Calculations on a C atom (in C7H9O2Si; bonded to 3 H and O) of the adsorbed product of the step O-SiPh(OMe)2* + H2O → O-SiPh(OH)(OMe)* + MeOH (earlier: SiPh(OMe)3 binds at O-H and loses OMe as MeOH) on α-cristobalite SiO2(101) with 4.9 single silanols per nm² (coverage 0.61 per nm²) with PBEsol ΔSCF on r2SCAN+rVV10 geometries (remark: its lab check passed, but had no case like this; the product may have lower forms) yield a C 1s core ionization energy (relative to the vacuum level of the surface with no adsorbate, calibrated using one experimental peak) of 291.90 eV.